Calculated properties

LAK with a full core hole on r²SCAN geometries predicts that the O atom (of those within 4 Å) whose 1s level changes most at an O vacancy (charge +2) in low-density a-InGaZnO4 model with ρ = 5.24 g·cm⁻³ (remark: such values missed their lab check; a learned potential made the glass; most sites include a lasting rearrangement of the glass) has a center of gravity of the O K-edge absorption spectrum between 528 and 548 eV (broadened by 1 eV, calibrated against the measured peak of ZnO, highest of 16 sites) of 538.87 eV, a 1σ spread of the O K-edge absorption centroid over 16 sites of 0.21 eV, a mean shift of the O K-edge absorption onset relative to the same atom in the defect-free structure (16 sites) of -0.22 eV, a shift in the O K-edge onset energy relative to the same atom in the defect-free structure, lowest value among 16 sites of -1.58 eV, a shift in the O K-edge onset energy relative to the same atom in the defect-free structure, highest value among 16 sites of 0.30 eV and a 1σ width of the distribution of O K-edge absorption onset shifts over 16 sites of 0.47 eV.

r²SCAN ΔSCF on r²SCAN+rVV10 geometries predicts that a Ga atom (in CH4GaO; bonded to O and C, and to 2 O of the surface) of the adsorbed product of the step O-GaMe2* + H2O → O-GaMe(OH)* + CH4 (earlier: GaMe3 binds at O-H and loses Me as CH4) on α-cristobalite SiO2(101) with 4.9 single silanols per nm² (coverage 0.61 per nm²) (remark: its lab check passed, but had no case like this; its calibration, in a metal, may not carry over; the product may have lower forms) has a Ga 2p3/2 binding energy (referenced to the vacuum level of the adsorbate-free surface, calibrated to one measured line) of 1123.65 eV.

RPBE//rev-vdW-DF2 gives SiH2Cl2(a) → SiHCl2(a) + H(a) on Ti5Si3(0001)-Si/Ti (remark: the saddle has no imaginary mode on a rigid slab; its magnetic state may differ from rev-vdW-DF2's; the program warned about an electronic state; it probably has a faster way to split) an energy of the activated complex relative to the reactant in the gas phase of -1.24 eV.

PBE0-D3(BJ)//ωB97X-D3(BJ) gives the reactant complex of the gas-phase oxidative addition Ir(hfac)(CO) + NH3 → IrH(hfac)(NH2)(CO) (singlet; hfac: hexafluoroacetylacetonate) (remark: not checked against measurements) a 298 K enthalpy referenced to the isolated reactants of -222.2 kJ mol⁻¹.

HSE gives a copper-for-titanium substitution (Cu_Ti) in anatase TiO2 (charge -2, spin 1/2, about C2v symmetry, nucleus: O with 2 Ti at 1.86 to 1.93 Å and 1 Cu at 1.96 Å, 1.96 Å from the atom with the most spin, mean of 2 alike) a ¹⁷O isotropic hyperfine coupling constant of -44.6 MHz, an electron–nuclear dipolar coupling constant T for ¹⁷O (A∥ = A_iso + 2T) of -7.76 MHz, a nuclear quadrupole coupling constant of ¹⁷O of -1.97 MHz, an asymmetry parameter η of 0.33, a Voronoi spin population of the atom of 0.044 electrons and a net s-electron spin within the atom's projector augmented-wave sphere of 0.005 electrons.

HSE06-D3(BJ)//r²SCAN+rVV10 predicts that the reaction Cl* + H* → HCl(g) (recombinative desorption) at an atom of a step's edge and the lower terrace's nearest (C-Cl and Si-H) on otherwise hydrogen-covered (0001) face of 4H-SiC with bilayer steps (2.62 nm² surface cell) (remark: not checked against measurements) has a reaction energy including product desorption of 2.71 eV, an energy of reaction to the adsorbed products (desorption not included) of 2.48 eV and a desorption energy E_des (gaseous product) of 0.23 eV.

transition-state theory on r²SCAN+rVV10 gives the reaction [C2F3O2]* + MoO2Cl2 → Cl* + [C2F3O2]MoO2Cl* at a full inhibitor layer of CF3COOH (bound by CF3COOH + OH* → C2O2F3* + H2O; 3.6 per nm²) on non-crystalline Al2O3 with 7.2 surface OH groups per square nanometer (1.11 nm² supercell, gas pressure 10 Pa) (remark: not checked against measurements; one patch of a glass that a learned potential made; the slab has a lower form; with estimated vibrations) a log10 A (s⁻¹), reaction from the adsorbed state, 400 °C of 13.2 and a log k (base 10, k in s⁻¹) for the surface reaction from the adsorbed state at 400 °C of 1.9.

r²SCAN+rVV10 predicts that a shorted metal-ferroelectric-metal structure of Pca2_1 Hf0.5Zr0.5O2(001) with Pd(111) as top and bottom electrodes (single-domain ordered-alloy slab with 8 cation planes, face-centered cubic palladium strained to match it, abrupt contacts, P = 0 for cubic fluorite, planes indexed in the direction of P) (remark: not checked against measurements; the electrode is strained by up to 5.4%) has an out-of-plane polar offset Δz(cation–anion) at cation plane 2 of 0.31 Å, an out-of-plane polar offset Δz(cation–anion) at cation plane 3 of 0.32 Å, an out-of-plane polar offset Δz(cation–anion) at cation plane 4 of 0.32 Å, an out-of-plane polar offset Δz(cation–anion) at cation plane 5 of 0.32 Å, an out-of-plane polar offset Δz(cation–anion) at cation plane 6 of 0.33 Å and an out-of-plane polar offset Δz(cation–anion) at cation plane 7 of 0.35 Å.

scalar-relativistic CCSD(T) gives the isolated neutral Ne–Sc diatomic system (collision treated classically, repulsive wall only, lowest state found, as a function of relative translational energy) (remark: not checked against measurements) a MTCS at 100 eV of 2.60 Å², a MTCS at 300 eV of 1.38 Å², a MTCS at 1000 eV of 0.655 Å² and a MTCS at 3000 eV of 0.271 Å².

r²SCAN+rVV10 predicts that GaN (wurtzite), Sc content 8.33% of cation sites (film orientation (0001), +1% biaxial strain, Ga44Sc4N48 simulation cell, one quasi-random structure) (remark: not checked against measurements) has a κ_⊥ (static, perpendicular to c, fixed strain) of 10.12 and a κ_33 (static, fixed strain) of 11.33.

r²SCAN gives an O vacancy (charge +1; the missing O was bonded to 1 In, 1 Ga and 2 Zn; nearest metals Zn at 1.8 Å, Zn at 1.9 Å, Ga at 2.3 Å, In at 2.5 Å and Zn at 2.8 Å) in a-InGaZnO (In:Ga:Zn = 1:3:6) (remark: not checked against measurements; a learned potential made the glass; this form is never the stable one in HSE06) a square root of the second central moment of the full EPR spectrum due to In, Ga and H hyperfine interactions of 4.2 mT, a standard deviation of the full EPR spectrum due to In, Ga and H hyperfine splittings excluding the largest-contributing nucleus of 3.1 mT and a participation ratio (PR) of the spin density as a fraction of a roughly 150-atom cell of 0.064.

HSE gives tetragonal (P42/nmc) ZrO2 with Gd on 3.12% of the cation sites, Ga on 3.12% of the cation sites and compensating vacancies on 1.56% of the O sites (stress-free, one quasi-random Zr30GdGaO63 cell) (remark: the same calculation in r2SCAN+rVV10 missed its lab check) an average clamped static dielectric constant of 45.6, a lowest principal low-frequency permittivity at constant strain, electronic plus ionic of 19.8, an intermediate principal value of the clamped static dielectric tensor of 56.1 and a highest principal static relative permittivity at constant strain of 60.9.